amorphous HfO2 surface bearing 6.7 OH groups per nm², reaction OH* + PhPO3H2 → C6H6O3P* + H2O (with further changes of bonds; PhPO3H2 = phenylphosphonic acid), lateral cell area 1.19 nm², under 10 Pa of gas; transition-state theory on ωB97M-V//r²SCAN+rVV10 (remark: r2SCAN+rVV10 missed its lab check on sticking probabilities; one patch of a glass that a learned potential made; with estimated vibrations); Arrhenius activation energy of the reaction from the adsorbed state at 250 °C: 0.15 eV; log10 of the surface reaction rate constant relative to the adsorbed state, k in s⁻¹, T = 250 °C: 11.0; log10 of the backward rate constant (s⁻¹) at 250 °C: 12.8; log10 of the reaction probability at 250 °C: 0.0
amorphous Al2O3 surface bearing 7.2 OH groups per nm², reaction O-H* + Hf(NMe2)4 → O-Hf(NMe2)3* + HNMe2 (Hf(NMe2)4 = tetrakis(dimethylamido)hafnium) at a full inhibitor layer of (dimethylamino)trimethylsilane (bound by SiMe3(NMe2) + H* → SiC3H9* + C2H7N; 2.7 per nm²), less one molecule per cell,, lateral cell area 1.11 nm², under 10 Pa of gas; transition-state theory on optB88-vdW//r²SCAN+rVV10 (remark: not checked against measurements; one patch of a glass that a learned potential made; the slab has a lower form; with estimated vibrations); Arrhenius activation energy of the reaction from the adsorbed state at 250 °C: 0.38 eV; log10 of the surface reaction rate constant relative to the adsorbed state, k in s⁻¹, T = 250 °C: 5.0; log10 of the backward rate constant (s⁻¹) at 250 °C: 6.2; log10 of the reaction probability at 250 °C: -1.9
bare Cu(111), reaction Ru(tmm)(CO)3 → Ru(CO)3* + tmm* (Ru(tmm)(CO)3 = tricarbonyl(trimethylenemethane)ruthenium) at a full inhibitor layer of 2,2,6,6-tetramethyl-3,5-heptanedione (enol) (bound by Hthd → C11H19O2* + ½ H2; 1.3 per nm²), 1.48 nm² cell, gas at 10 Pa; transition-state theory on r²SCAN+rVV10 (remark: not checked against measurements; from a constrained structure, not a true saddle; the inhibitors move aside, over an unknown barrier; the top may be a constrained point on the way into the layer; with estimated vibrations); Arrhenius activation energy of the reaction from the adsorbed state at 250 °C: 0.95 eV; log10 of the pre-exponential factor for the reaction from the adsorbed state in s⁻¹ at 250 °C: 13.1; log10 of the surface reaction rate constant relative to the adsorbed state, k in s⁻¹, T = 250 °C: 4.0; log10 of the backward rate constant (s⁻¹) at 250 °C: -2.7; log10 of the reaction probability at 250 °C: -6.9
amorphous SiO2 surface bearing 4.1 OH groups per nm², reaction O-[C3H9Si]* + TaCl5 → O-TaCl4* + [C3H9Si]Cl at a full inhibitor layer of (dimethylamino)trimethylsilane (bound by SiMe3(NMe2) + H* → SiC3H9* + C2H7N; 2.8 per nm²), lateral cell area 1.45 nm², under 10 Pa of gas; transition-state theory on r²SCAN+rVV10 (remark: not checked against measurements; an unconfirmed saddle; one patch of a glass that a learned potential made; the slab has a lower form; with estimated vibrations); Arrhenius activation energy of the reaction from the adsorbed state at 400 °C: 1.57 eV; log10 of the pre-exponential factor for the reaction from the adsorbed state in s⁻¹ at 400 °C: 14.4; log10 of the surface reaction rate constant relative to the adsorbed state, k in s⁻¹, T = 400 °C: 2.6; log10 of the backward rate constant (s⁻¹) at 400 °C: 3.9; log10 of the reaction probability at 400 °C: -11.2
bare TiN(100) surface, reaction [C2H5O]* + Mo(PhEt)2 → [C2H5O]Mo(PhEt)* + PhEt (Mo(PhEt)2 = bis(ethylbenzene)molybdenum) at a full inhibitor layer of ethanol (bound by EtOH → C2H5O* + ½ H2; 6.7 per nm²), less one molecule per cell,, lateral cell area 1.78 nm², under 10 Pa of gas; transition-state theory on optB88-vdW//r²SCAN+rVV10 (remark: not checked against measurements; an unconfirmed saddle; with estimated vibrations); Arrhenius activation energy of the reaction from the adsorbed state at 250 °C: 2.42 eV; log10 of the surface reaction rate constant relative to the adsorbed state, k in s⁻¹, T = 250 °C: -10.5; log10 of the backward rate constant (s⁻¹) at 250 °C: 7.0; log10 of the reaction probability at 250 °C: -19.6
clean Ru(0001) surface, reaction HfCp(NMe2)3 → C11H22HfN3* + H* (by C-H scission; HfCp(NMe2)3 = (cyclopentadienyl)tris(dimethylamido)hafnium) at a full inhibitor layer of butanethiol (bound by BuSH → C4H9S* + ½ H2; 5.7 per nm²), less one molecule per cell,, lateral cell area 1.57 nm², under 10 Pa of gas; transition-state theory on r²SCAN+rVV10 (remark: not checked against measurements; a higher saddle may lie on the way; an unconfirmed saddle; with estimated vibrations); Arrhenius activation energy of the reaction from the adsorbed state at 250 °C: 2.28 eV; log10 of the pre-exponential factor for the reaction from the adsorbed state in s⁻¹ at 250 °C: 8.4; log10 of the surface reaction rate constant relative to the adsorbed state, k in s⁻¹, T = 250 °C: -13.6; log10 of the reaction probability at 250 °C: -26.7
clean W(110) surface, reaction Mo(CO)6 → Mo(CO)5* + CO* at a full inhibitor layer of hexafluoroacetylacetone (enol) (bound by Hhfac → C5HO2F6* + ½ H2; 2.0 per nm²), lateral cell area 1.48 nm², under 10 Pa of gas; transition-state theory on r²SCAN+rVV10 (remark: not checked against measurements; from a constrained structure, not a true saddle; the inhibitors move aside, over an unknown barrier; the top may be a constrained point on the way into the layer; with estimated vibrations); Arrhenius activation energy of the reaction from the adsorbed state at 250 °C: 0.54 eV; log10 of the pre-exponential factor for the reaction from the adsorbed state in s⁻¹ at 250 °C: 13.5; log10 of the surface reaction rate constant relative to the adsorbed state, k in s⁻¹, T = 250 °C: 8.2; log10 of the backward rate constant (s⁻¹) at 250 °C: 2.5; log10(forward TOF / s⁻¹) at 250 °C, without the back reaction: 0.7
amorphous Si3N4 with 4.3 NH2 and 4.3 NH per nm², reaction toluidine → C7H8N* + H* (by N-H scission, opening one of the surface's Si-N bonds; toluidine = p-toluidine), 1.16 nm² cell, gas at 10 Pa; transition-state theory on optB88-vdW//r²SCAN+rVV10 (remark: r2SCAN+rVV10 missed its lab check on sticking probabilities; its edge-sharing tetrahedra may be unusually reactive; one patch of a glass that a learned potential made; the slab has a lower form); Arrhenius activation energy of the reaction from the adsorbed state at 250 °C: 1.53 eV; log10 of the surface reaction rate constant relative to the adsorbed state, k in s⁻¹, T = 250 °C: -2.8; log10 of the backward rate constant (s⁻¹) at 250 °C: -5.4; log10 of the reaction probability at 250 °C: -12.3
clean Mo(110) surface, reaction Ru(tmm)(CO)3 → Ru(tmm)(CO)2* + CO* (Ru(tmm)(CO)3 = tricarbonyl(trimethylenemethane)ruthenium) at a full inhibitor layer of (dimethylamino)trimethylsilane (bound by SiMe3(NMe2) → SiC5H14N* + ½ H2; 2.0 per nm²), less one molecule per cell,, lateral cell area 1.54 nm², under 10 Pa of gas; transition-state theory on r²SCAN+rVV10 (remark: not checked against measurements; from a constrained structure, not a true saddle; with estimated vibrations); Arrhenius activation energy of the reaction from the adsorbed state at 250 °C: 0.60 eV; log10 of the pre-exponential factor for the reaction from the adsorbed state in s⁻¹ at 250 °C: 13.1; log10 of the surface reaction rate constant relative to the adsorbed state, k in s⁻¹, T = 250 °C: 7.3; log10 of the backward rate constant (s⁻¹) at 250 °C: 12.3; log10(forward TOF / s⁻¹) at 250 °C, without the back reaction: 4.2
amorphous InGaZnO4 surface bearing 6.9 OH groups per nm², reaction O-H* + HfCl4 → O-HfCl3* + HCl, lateral cell area 1.16 nm², under 10 Pa of gas; transition-state theory on rev-vdW-DF2//r²SCAN+rVV10 (remark: this method missed its lab check on sticking probabilities; includes a rearrangement of the surface; one patch of a glass that a learned potential made; the adsorbed molecule has a nearly broken bond; the slab has a lower form); Arrhenius activation energy of the reaction from the adsorbed state at 250 °C: 1.27 eV; log10 of the surface reaction rate constant relative to the adsorbed state, k in s⁻¹, T = 250 °C: 0.6